Calculated properties

Calculations on a freestanding (001)-oriented ZrO2 thin film 3 cation layers thick, cut from the ferroelectric orthorhombic Pca2_1 phase (P_s along c, 1×2 surface mesh, O²⁻ added to and removed from the positive and negative faces respectively, 1 each per 53 Å² cell) with LDA on r2SCAN+rVV10 geometries (remark: not checked against measurements; the bare film is only metastable; it may have no barrier to the lower form; only metastable) yield an energy change from the bare film (per pair of charges put on the faces, negative if favorable) of -1.907 eV.

Calculations on a freestanding (101)-oriented HfO2 thin film 8 cation layers thick, cut from the ferroelectric orthorhombic Pca2_1 phase (polar c axis, OH⁻ groups added to the positive face and H⁺ ions to the negative face, 1 of each per 36 Å² surface cell) with r2SCAN+rVV10 (remark: not checked against measurements; the bare film is only metastable) yield an energy change from the bare film (per pair of charges put on the faces, taking up H2O, negative if favorable) of -3.717 eV.

With HSE06 on r2SCAN+rVV10 geometries, we obtain for a free-standing (100) film of 6 cation layers cut from antipolar orthorhombic (Pbca) Hf0.5Zr0.5O2 (indexed on a 10.0 × 5.2 × 5.1 Å cell, Hf and Zr in alternate planes, with 1 × (3 O replaced by 2 N) on each face per 27 Å² cell) (remark: not checked against measurements; the bare film is only metastable) an energy change from the bare film (per 3 O replaced by 2 N, taking up NH3 and giving off H2O, negative if favorable) of 4.573 eV and a change in ionisation energy from the bare film (from the bulk band edge, mean of both faces) of -1.10 eV.